Calculated properties

Q: What does PBEsol give for YSc3GaN5 (Imm2, No. 44)?
A: The electron effective mass is 0.28 electron masses.

Task: estimate the r²SCAN result for the Ge(Ti)^{0} defect (site 3 of 3) in Ti3GeO8 (P2, No. 3) (supercell size: 24 atoms).
Answer: computed widest gap near the Fermi level 2.574 eV and computed gap between filled and empty levels 2.574 eV

Q: What does SevenNet-0 (machine-learned potential) give for the Br(Se) defect in Cd6SeTe5 (P1, No. 1) (substitution level 1/4)?
A: The substitution energy is -0.30 eV.

Q: What does HSE06+D3(BJ) give for the Mo(W)^{0} defect in WMoAs2Br2 (P3m1, No. 156) (24 atoms per supercell, pure elements as reference) (remark: doubtful: it includes the strain energy of another functional's geometry)?
A: The formation energy is -0.64 eV.

Task: estimate the LDA result for the (100) surface of CsCuBr3 (I4/mmm) (7.3 Å film).
Answer: electron affinity 5.85 eV

Q: What does mBEEF give for Zr6Ni2Si5Ge (P1) (close pair)?
A: The density of states within about 0.4 eV of the Fermi level is 0.466 states/eV per atom.

Task: estimate the PBEsol+DMFT result for LaY2Fe2Ni7 (C2, No. 5).
Answer: largest lasting moment of a d shell in the paramagnet 2.026 μB and largest instantaneous moment of a d shell 2.436 μB

Task: estimate the PBEsol result for Zn2VO4 (Fd-3m).
Answer: largest spin moment on one atom 0.962 μB

Task: estimate the optB88-vdW result for the Sc(Zr) defect in Zr2WTiTe8 (P-1, No. 2) (substitution level 1/6) (remark: doubtful: it includes the strain energy of another functional's geometry).
Answer: substitution energy -0.51 eV

Q: What does r2SCAN+SOC give for Y2PdGe (Amm2)?
A: The computed band gap is 0.00 eV.

Task: estimate the r²SCAN result for VRh2Ga (P4/mmm, No. 123).
Answer: density of states within about 0.2 eV of the Fermi level 0.627 states/eV per atom and mean Fermi velocity 4.707 10⁵ m/s

Q: What does HSE06 give for the Ba(Sr) defect (8-fold site) in Sr2B2S5 (P1, No. 1) (substitution level 1/8)?
A: The lattice constant a is 5.724 Å, the lattice constant b is 6.119 Å, the lattice constant c is 8.070 Å, the mean distance from the doped site to its 8 nearest neighbours is 3.171 Å and the change in volume per atom is 1.441 %.

Q: What does PBEsol give for Cl substituting for O (site 1 of 2) in paramontroseite VO2 (Pnma) (1 in 16)?
A: The substitution energy is 2.64 eV.

Task: estimate the WC result for the CaLaPd4Ga2 (11-20) surface (P-6m2, No. 187) (slab thickness = 6.5 Å).
Answer: work function 3.27 eV

Task: estimate the BEEF-vdW result for TaMo4Si3 (C2/c, No. 15).
Answer: density of states within about 0.4 eV of the Fermi level 0.651 states/eV per atom

Q: What does PBEsol+DMFT give for the N(B) defect (3-fold site) in MgCrFe2B4 (Pmmm, No. 47) (substitution level 1/16)?
A: The largest lasting moment of a d shell in the paramagnet is 1.109 μB and the largest instantaneous moment of a d shell is 1.985 μB.